Computed values

Task: estimate the r2SCAN+rVV10 result for K3Cu5Se5 in C222_1 (wavelength: 633, thickness: 10).
Answer: contrast of the reflectance between polarisations at 633 nm 4 points